First-principles data

Se on Si's site in diamond cubic Si (Fd-3m) (charge +1, spin 1/2, about Td symmetry, nucleus: Si with 4 Si at 2.36 Å, 4.5 Å from the atom with the most spin, mean of 6 alike) was studied in PBEsol on HSE06 geometries (remark: the isotropic part lacks core polarization), where its isotropic ²⁹Si hyperfine coupling a equals -6.70 MHz and its axial ²⁹Si hyperfine coupling b (A∥ = a + 2b) equals 0.06 MHz.
Within DD-PBE0 on HSE06 geometries, W on Si's site in 4H-SiC (P63mc) (4H polytype, charge +1, spin 1/2, on the quasi-cubic site of Si, about Cs symmetry, nucleus: Si with 4 C at 1.88 to 1.91 Å, 3.17 Å from the atom with the most spin, mean of 2 alike) (remark: the isotropic part lacks core polarization) is found to have an isotropic ²⁹Si hyperfine coupling a of -18.5 MHz and an axial ²⁹Si hyperfine coupling b (A∥ = a + 2b) of -1.12 MHz.
Oᵢ-Hᵢ in beta-Si₃N₄ (charge 0, spin 1/2, about C1 symmetry, nucleus: Si with 4 N at 1.72 to 1.74 Å, 3.04 Å from the atom with the most spin) was studied in HSE06 (remark: this charge is never the stable one; the isotropic part lacks core polarization), where its isotropic ²⁹Si hyperfine coupling a equals 2.22 MHz and its axial ²⁹Si hyperfine coupling b (A∥ = a + 2b) equals -0.41 MHz.
Within DD-PBE0 on HSE06 geometries, a vacancy of Si next to interstitial H in α-quartz SiO2 (P3221) (charge +1, spin 1, about C1 symmetry, nucleus: Si with 4 O at 1.57 to 1.80 Å, part of the defect, 3.48 Å from the atom with the most spin) (remark: the isotropic part lacks core polarization) is found to have an isotropic ²⁹Si hyperfine coupling a of 0.07 MHz and an axial ²⁹Si hyperfine coupling b (A∥ = a + 2b) of -0.44 MHz.
Va_N-C_N in sinoite (Si₂N₂O) (charge +3, spin 1/2, about C1 symmetry, nucleus: Si with 1 O at 1.61 Å, 2 N at 1.71 to 1.72 Å and 1 C at 1.81 Å, 1.81 Å from the atom with the most spin) was studied in PBEsol on HSE06 geometries (remark: the isotropic part lacks core polarization), where its isotropic ²⁹Si hyperfine coupling a equals 23.4 MHz and its axial ²⁹Si hyperfine coupling b (A∥ = a + 2b) equals -0.79 MHz.